Calculations on BaSr₂IrO₆ (space group C2/m) with HSE06 yield an E_form of -2.00 eV/atom.
With r2SCAN, we obtain for FePd₂SeS (space group Ima2) (remark: doubtful: it includes the strain energy of another functional's geometry) an E_form of -0.22 eV/atom.